DFT results

Calculations on Pnma Rh2Si(010) with one adsorbed C atom per cell (80 Å² surface cell) with r2SCAN (remark: not checked against measurements; a wider cell would probably scatter more) yield a k∥-conserving fraction of electron reflection of 0.67 and an interband reflection fraction for electrons of 0.52.
With DD-RSH-CAM, we obtain for Mg substituting for Sc (Mg_Sc) in monoclinic ordered Sc₀.₁₂₅Al₀.₈₇₅N (Cm, #8) (an ordered alloy) a shortest Mg–N bond length, q = +1 of 1.95 Å, a Δr(Mg) from the lattice site, q = +1 of 0.06 Å, a shortest Mg–N bond length, q = 0 of 1.97 Å, a Δr(Mg) from the lattice site, q = 0 of 0.08 Å, a shortest Mg–N bond length, q = -1 of 2.01 Å and a Δr(Mg) from the lattice site, q = -1 of 0.03 Å.
Calculations on Sb substituting for Si (Sb_Si) in 4H-SiC (4H polytype, hexagonal (h) Si site, charge +1) with HSE06 (remark: from a small supercell, whose images affect the defect strongly) yield an on-site force constant of Sb along the softest direction of 30.4 eV/Å², an intermediate principal on-site spring constant k_mid of antimony of 31.2 eV/Å² and a maximum principal value of the onsite force-constant tensor Φ_ii of the antimony atom of 31.2 eV/Å².
Calculations on the reaction N2H4* → NH2NH* + H* on Ru(0001) precovered with 0.6 cymene per nm² (1.59 nm² cell, cymene: p-cymene) with rev-vdW-DF2 (remark: this method missed its lab check on clean surfaces' barriers) yield an E_a from the adsorbed reactant of 0.85 eV and an E_TS − E(separately adsorbed products) of 1.63 eV.
Calculations on wurtzite AlN with B on 25% of the cation sites, with the dopants filling whole columns along c (stress-free, Al36B12N48 cell, lowest unconstrained path found for polarization reversal in 48 formula units) with r2SCAN (remark: not checked against measurements) yield a switching barrier E_b of 82.8 meV per formula unit.
With r²SCAN+rVV10, we obtain for tricarbonyl(trimethylenemethane)ruthenium adsorbed on a full inhibitor layer of bis(dimethylamino)dimethylsilane (bound by SiMe2(NMe2)2 + H* → SiC4H12N* + C2H7N; 2.0 per nm²) on amorphous TiO2 with 4.1 OH per nm² (1.46 nm² cell) (remark: one patch of a glass that a learned potential made) a smallest adsorbate–inhibitor H–H separation of 2.21 Å, a z(Ru, precursor) − z(top heavy atom, undisturbed layer) of 0.3 Å and a net Bader charge of the adsorbed molecule of -0.03 e.
Calculations on N(CH₃)₂ group transfer from adsorbed Al(N(CH₃)₂)(C₂H₅) to the Al-terminated Al₃Ti(110) surface leaving adsorbed Al(C₂H₅) with harmonic transition-state theory on rev-vdW-DF2 (remark: this method missed its lab check on barriers) yield a log10 k_fwd (s⁻¹) at 200 °C of 5.4, a log10 k_fwd (s⁻¹) at 300 °C of 6.9, a log10 k_fwd (s⁻¹) at 400 °C of 7.9 and a log10(k_rev/s⁻¹) at 300 °C, per site at unit coverages of 8.3.
Calculations on the etch step (*O)SiF3 + CH3F(g) → *OCH3 + SiF4(g) (CH3F breaking the last Si-O back bond; once the site has reacted with 1 HF) on a-SiO₂ with a surface fluorine concentration of 4.1 at./nm² (at the Si that starts bonded to F at 1.56, F at 1.57, F at 1.57 and O at 1.61 Å, whose 1.61 Å bond breaks, 1.45 nm² cell) with rev-vdW-DF2//r²SCAN+rVV10 (remark: r2SCAN+rVV10 missed its lab check on barriers; one patch of a glass that a learned potential made; one site of one small amorphous model; the surface is metastable, as it has a lower form) yield an activation energy from the adsorbed state of 2.15 eV, a saddle-point energy relative to the separated-reactant asymptote of 2.02 eV, a ΔE‡_rev (adsorbed products → TS) of 2.43 eV and a maximum energy increase from any state to any later state along the reaction path, counting desorption of 2.15 eV.
With HSE06 on r²SCAN geometries, we obtain for an In atom (neighbours O at 2.08, 2.09, 2.14, 2.18 and 2.19 Å; nearest metal Zn at 3.07 Å; 4.25 Å from the defect) at interstitial H (charge 0; as H on metal; nearest metals Zn at 1.7 Å, In at 2.3 Å, Zn at 2.4 Å, Zn at 2.6 Å and In at 3.2 Å) in amorphous indium-zinc oxide (2:1 In:Zn) (remark: a learned potential made the glass; the structure isn't a minimum in HSE06; this method's Ga and In couplings were 30 to 70% too small in two measured radicals; the isotropic part lacks core polarization; this form is never the stable one in HSE06) a ¹¹⁵In hyperfine tensor average (A_xx + A_yy + A_zz)/3 of -56.7 MHz, a principal value of A(¹¹⁵In) with the smallest magnitude of -54.6 MHz, an intermediate-magnitude principal value of the ¹¹⁵In hyperfine tensor of -57.4 MHz and a strongest principal hyperfine coupling to the indium-115 nucleus of -58.1 MHz.
Calculations on Ag migration by the vacancy mechanism in HfN (Fm-3m) (on N's site, paired with a vacancy of N) with PBEsol on r²SCAN geometries (remark: the same calculation in r2SCAN missed its lab check) yield a diffusion activation energy at constant vacancy concentration of 3.20 eV.
With r²SCAN-D4//ωB97X-D3(BJ), we obtain for the gas-phase dissociation GeMe2Et → GeMeEt + CH3 (remark: not checked against measurements) a 0 K bond dissociation energy of 2.06 eV.
Calculations on the reaction Al(CH3)3Cl* + Rh(PF3)2* → Rh(CH3)(PF3)2* + Al(CH3)2Cl* on Rh(211) with harmonic transition-state theory on RPBE//rev-vdW-DF2 (remark: only an estimate, as no saddle converged) yield a log10(k_rev/s⁻¹) at 300 °C, per site at unit coverages of -7.7.
With rev-vdW-DF2, we obtain for SiH3Cl adsorbed on Ni-terminated δ-Ni2Si(100) (axes b < a < c) an adsorption-induced change in zero-point energy of -0.02 eV, a sum of net atomic Bader charges over the adsorbate of -0.08 e, a Δφ on adsorption at 1.05 nm² per adsorbate of -0.09 eV and a highest adsorbate normal-mode frequency (harmonic approximation) of 2175 cm^-1.
With LAK on r²SCAN geometries, we obtain for P42/mnm SnO₂ containing 5.7×10²⁰ Mo atoms/cm³ in place of 2.08% of the Sn atoms (periodic array of neutral dopants, at the undoped r2SCAN lattice, no spin-orbit coupling) (remark: not checked against measurements) a CBM weight on Mo of 0.4 % and a CB edge exchange splitting (minority spin minus majority spin) of 0.005 eV.
With r²SCAN ΔSCF, we obtain for N substituting for S (N_S) in 2H-MoS₂ (P6₃/mmc, #194) (2H polytype, at the measured lattice, charge -1, atom: S with 3 Mo at 2.41 Å and 1 N at 2.74 Å, 2.7 Å from the defect) (remark: such values missed their lab check, which had only other elements) a S 2p XPS chemical shift relative to the defect-free host of -0.59 eV, an initial-state contribution to the S 2p core-level shift relative to the perfect crystal of -0.55 eV and a final-state term of the S 2p CLS (referenced to the defect-free bulk) of -0.04 eV.
With r2SCAN, we obtain for Ta-doped Σ7 (321)[-111] symmetric tilt grain boundary in bcc Mo (one solute atom per 0.93 nm²) (remark: this method missed its lab check) a segregation energy at the preferred site with respect to the substitutional position in bulk Mo (negative = exothermic) of -0.16 eV.